DFT results

MACE-MPA-0 (machine-learned potential) run on NbPd4 (I4/m) finished: atomic volume = 16 A^3/atom
SOGGA run on La2ZnIn (Pmm2) finished: atomic volume = 26 A^3/atom
SevenNet-l3i5+D3(BJ) (machine-learned potential) run on ordered HgBr1.5I0.5 (Cm), at p = 0.5 GPa finished: atomic volume = 32 A^3/atom
MACE-MPA-0 (machine-learned potential) run on LuCuOS (R-3m) finished: atomic volume = 15 A^3/atom
HSE06+D3 run on Cl4S3SeY4 (Fmm2) finished: atomic volume = 28 A^3/atom
HSE06 hybrid DFT run on YTiZr (P3m1) finished: atomic volume = 24 A^3/atom
r2SCAN+SOC run on CoO2Pd delafossite, +1.2% biaxial strain parallel to (0001) finished: atomic volume = 10 A^3/atom
AM05 run on Cd2PdCuP2 (P-6m2) finished: atomic volume = 17 A^3/atom